Simulation summary

## MgHg2Cd2Te5 (space group I-4m2, tetragonal)
r²SCAN+rVV10 results
energy above the lowest-energy combination of other phases: 8 meV per atom